- rock-salt InN [Fm-3m], -2.4% biaxial strain in the (001) plane, other dimensions held: DFT-PBEsol strain energy per atom 20.92 meV per atom, mean in-plane stress (negative in compression) -11.61 GPa
- Si<sub>4</sub>CSn<sub>3</sub> [Pmm2], +2% biaxial strain parallel to (001), zero out-of-plane strain: GFN1-xTB (tight binding) strain energy per atom 8.986 meV per atom, mean in-plane stress (negative in compression) 3.305 GPa
- NpIr2Si2 [P4/nmm], +1.5% uniaxial strain along [001]: PET-OMat-S (machine-learned potential) (remark: not the ground state) strain energy per atom 2.152 meV per atom, uniaxial stress (tension positive) 2.617 GPa
- C<sub>6</sub>H<sub>8</sub>N<sub>10</sub>O<sub>10</sub> [P-1], biaxially strained by +1% in the (001) plane: r2SCAN+D3(BJ) strain energy per atom 0.193 meV per atom, mean in-plane stress (negative in compression) 0.316 GPa
- AuAl<sub>8</sub> [I4/mmm], biaxially strained by +0.75% in the (100) plane: MACE-MPA-0 (machine-learned potential) strain energy per atom 0.481 meV per atom, mean in-plane stress (negative in compression) 0.646 GPa
- h-tungsten trioxide [P6/mmm], biaxially strained by +1% in the (11-20) plane: DFT (LDA) strain energy per atom 4.893 meV per atom, mean in-plane stress (negative in compression) 5.244 GPa
- Ag<sub>3</sub>CuSe<sub>2</sub> [R32], biaxially strained by -1.5% in the (11-20) plane: PET-OMAD-S (machine-learned potential) strain energy per atom 2.837 meV per atom, mean in-plane stress (negative in compression) -1.552 GPa
- Pt<sub>7</sub>Ni<sub>5</sub> [Pmm2], biaxially strained by -2% in the (010) plane: PET-OMat-S (machine-learned potential) strain energy per atom 10.53 meV per atom, mean in-plane stress (negative in compression) -5.958 GPa
- Pb<sub>2</sub>ZrO<sub>2</sub>Se<sub>2</sub> [I4/mmm], uniaxial strain ε = +1% along [110]: PET-OMAD-S (machine-learned potential) strain energy per atom 1.247 meV per atom, uniaxial stress (tension positive) 1.966 GPa
- InGa5AsSb5 [P3m1], +1.2% uniaxial strain along [0001]: r2SCAN-L strain energy per atom -0.243 meV per atom, uniaxial stress (tension positive) 1.011 GPa
- Sn3Ge2 [Cm], +2.4% shear strain between [100] and [010]: GFN1-xTB (tight binding) strain energy per atom -0.441 meV per atom, σ<sub>shear</sub> -0.279 GPa
- ZnMn<sub>2</sub>TiO<sub>6</sub> [R3], biaxially strained by +0.75% in the (0001) plane: PET-OMat-S (machine-learned potential) strain energy per atom 1.189 meV per atom, mean in-plane stress (negative in compression) 2.357 GPa
- MgHg<sub>5</sub>SeTe<sub>5</sub> [P3m1], uniaxial strain ε = -2.25% along [1-100]: LAK strain energy per atom 2.012 meV per atom, uniaxial stress (tension positive) -0.819 GPa
- TaW3 [Immm], -1.5% biaxial strain in the (100) plane: PET-OMAD-S (machine-learned potential) strain energy per atom 9.016 meV per atom, mean in-plane stress (negative in compression) -6.112 GPa
- TiO2(B) [C2/m], -1% uniaxial strain along [100]: GFN1-xTB (tight binding) strain energy per atom 0.562 meV per atom, uniaxial stress (tension positive) -1.733 GPa
- Hf<sub>4</sub>MoWPb<sub>2</sub> [P4/mmm], biaxially strained by +3% in the (100) plane: DFT-PBEsol (remark: doubtful) strain energy per atom 14.29 meV per atom